crystal; system; method; remark; result
the aqueous cleavage of the Si-C bond of Si(OH)3-CH3 (a cluster model of a low-k organosilicate) by HF2⁻; 3 further explicit waters, etchant at 1 mol/L, an alternative to the lowest path found, associative path; PBE0-D3(BJ)/SMD//B3LYP-D4; this method missed its lab check; Gibbs free energy barrier at 25 °C (largest rise from the reactants or any preceding minimum) 163.1 kJ/mol
aqueous cleavage of the Si-O bond of Si(CH3)(OCH3)(CH2OC(O)(C(CH3)(=CH2)))-OCH3 by OH⁻; 3 additional explicit H₂O, etchant at 1 mol L⁻¹, associative reaction path; ωB97M-V/SMD//B3LYP-D4; this method missed its lab check; "Gibbs free energy barrier at 25 °C (largest rise from the reactants or any preceding minimum) 54.9 kJ/mol; log10 of the per-bond transition state theory rate in s⁻¹ at 25 °C in 1 M etchant 3.2; log10 of the dilute-limit bimolecular TST rate constant per bond in M⁻¹ s⁻¹ at 25 °C 3.2"
the aqueous cleavage of the Ge-O bond of Ge(GeH3)3-OH (a cluster model of germanium) by H3PO4; 3 further explicit waters, etchant at 1 mol/L, an alternative to the lowest path found, direct path with no adduct; ωB97M-V/C-PCM//B3LYP-D4; "this method missed its lab check; rough, as a constrained structure stands in for a saddle"; Gibbs free energy barrier at 25 °C (largest rise from the reactants or any preceding minimum) 96.6 kJ/mol
the aqueous cleavage of the Si-Ge bond of SiH2(GeH3)-GeH3 (a cluster model of SiGe) by H3PO4; 3 further explicit waters, etchant at 1 mol/L, an alternative to the lowest path found, direct path with no adduct; ωB97M-V/SMD//B3LYP-D4; "this method missed its lab check; ωB97M-V's barriers for Ge and SiGe are far above those from measured etch rates"; Gibbs free energy barrier at 25 °C (largest rise from the reactants or any preceding minimum) 116.4 kJ/mol
the aqueous cleavage of the Si-N bond of Si(OSiH3)(NH2)2-NHSiH3 (a cluster model of silicon oxynitride) by HF; 3 further explicit waters, etchant at 1 mol/L, an alternative to the lowest path found, associative path; r2SCAN-D4/SMD//B3LYP-D4; "this method missed its lab check; ωB97M-V's Si-N barriers are far below those from measured etch rates"; Gibbs free energy barrier at 25 °C (largest rise from the reactants or any preceding minimum) 75.2 kJ/mol
reaction of HCl with Zr(OH)3–OZr(OH)3 (model compound for ZrO2) that cleaves the Zr–O linkage in aqueous solution; 1 M pre-complexed etchant, +3 explicit H2O, new metal-ligand bond forms first; r2SCAN-D4/SMD//B3LYP-D4; "this method missed its lab check; the metal has fewer neighbors than in many solids, so may react far more easily than its film; the metal may hold too few waters; ωB97M-V's barriers on metals are below measured ones; forms with a further bridge, which can be much lower, were left out"; "Gibbs free energy barrier at 25 °C (largest rise from the reactants or any preceding minimum) 44.1 kJ/mol; log10 of the Eyring rate constant per bond (s⁻¹) at 25 °C and 1 M preassociated etchant 5.1"
cleavage of the Si-N bond in Si(NHSiH3)3-NH2 (Si3N4 cluster model) by aqueous F⁻ in the presence of NH4⁺; microsolvated by 3 additional H2O, c(preassociated etchant) = 1 mol/L, competing associative path, not the lowest path found; ωB97M-V/C-PCM//B3LYP-D4; "this method missed its lab check; ωB97M-V's Si-N barriers are far below those from measured etch rates"; Gibbs free energy barrier at 25 °C (largest rise from the reactants or any preceding minimum) 63.6 kJ/mol
the aqueous cleavage of the Si-O bond of SiF3-OSi(OH)3 (a cluster model of SiO2) by water (helped by HF); 3 further explicit waters, etchant at 1 mol/L, associative path; PBE0-D3(BJ)/SMD//B3LYP-D4; this method missed its lab check; "free energy of activation ΔG_act (25 °C, max. rise from reactants or any prior minimum, even off-path) 53.4 kJ/mol; log10 of the per-bond transition state theory rate in s⁻¹ at 25 °C in 1 M etchant 3.4"
Si-O bond breaking by F⁻(aq) in SiO2 modeled as a Si(OH)3-OSi(OH)3 cluster; no further explicit waters, etchant at 1 mol/L, associative path; PBE0-D3(BJ)/SMD//B3LYP-D4; "this method missed its lab check; with so few waters the separated reactants lie too high, so the etchant seems too reactive"; "Gibbs free energy barrier at 25 °C (largest rise from the reactants or any preceding minimum) 47.8 kJ/mol; log10 of the per-bond transition state theory rate in s⁻¹ at 25 °C in 1 M etchant 4.4"
HF-promoted aqueous Si–Br hydrolysis in Si(SiH3)3–Br (a model cluster for Si after halogen etching); 3 additional explicit H₂O, etchant at 1 mol L⁻¹, associative reaction path; LC-ωPBE-D3(BJ)/SMD//B3LYP-D4; "this method missed its lab check; rough, as its top isn't a saddle"; "free energy of activation ΔG_act (25 °C, max. rise from reactants or any prior minimum, even off-path) 42.0 kJ/mol; log10 of the per-bond transition state theory rate in s⁻¹ at 25 °C in 1 M etchant 5.4"
reaction of Si(OH)2F-OH with HF in water that breaks the Si-O bond; with 3 extra explicit water molecules and 1 M etchant, via an associative route other than the lowest route identified; ωB97M-V/C-PCM//B3LYP-D4; this method missed its lab check; Gibbs free energy barrier at 25 °C (largest rise from the reactants or any preceding minimum) 52.5 kJ/mol
the aqueous oxidation of the Si-Si bond of Si(SiH3)(OH)F-SiH3 (a cluster model of silicon) by H2O2; 3 further explicit waters, etchant at 1 mol/L, multistep oxidation; r2SCAN-D4/SMD//B3LYP-D4; this method missed its lab check; "Gibbs free energy barrier at 25 °C (largest rise from the reactants or any preceding minimum) 38.2 kJ/mol; log10 of the per-bond transition state theory rate in s⁻¹ at 25 °C in 1 M etchant 6.1"
splitting of the Si–Si bond of the SiGe model cluster SiH2(OH)-Si(GeH3)3 with water as both reactant and solvent; associative reaction in pure water with 3 more waters included explicitly, alternative to the lowest route found; ωB97M-V/SMD//B3LYP-D4; this method missed its lab check; Gibbs free energy barrier at 25 °C (largest rise from the reactants or any preceding minimum) 93.1 kJ/mol
the aqueous cleavage of the Ge-Si bond of Ge(SiH3)(OH)2-SiH3 (a cluster model of SiGe) by two HF; 3 further explicit waters, etchant at 1 mol/L, its parts already together, direct path with no adduct; ωB97M-V/SMD//B3LYP-D4; "this method missed its lab check; ωB97M-V's barriers for Ge and SiGe are far above those from measured etch rates"; "Gibbs free energy barrier at 25 °C (largest rise from the reactants or any preceding minimum) 151.7 kJ/mol; log10 of the Eyring rate constant per bond (s⁻¹) at 25 °C and 1 M preassociated etchant -13.8"
aqueous-phase attack of the HF2⁻ ion that cleaves the Si–N bond of Si(NH2)2F-NHSiH3 (a cluster representing silicon nitride); with 3 extra explicit water molecules and 1 M etchant, via an associative route other than the lowest route identified; ωB97M-V/C-PCM//B3LYP-D4; "this method missed its lab check; ωB97M-V's Si-N barriers are far below those from measured etch rates"; Gibbs free energy barrier at 25 °C (largest rise from the reactants or any preceding minimum) 60.5 kJ/mol
Si–O bond cleavage in Si(OH)3-OH via acid hydrolysis with H3O⁺ in water; 3 additional explicit H₂O, etchant at 1 mol L⁻¹, associative reaction path; DLPNO-CCSD(T)/CBS//B3LYP-D4 plus ωB97M-V/SMD solvation; "this method missed its lab check; probably too high, as the hydronium must stay beside the bond"; "Gibbs free energy barrier at 25 °C (largest rise from the reactants or any preceding minimum) 72.2 kJ/mol; log10 of the per-bond transition state theory rate in s⁻¹ at 25 °C in 1 M etchant 0.1"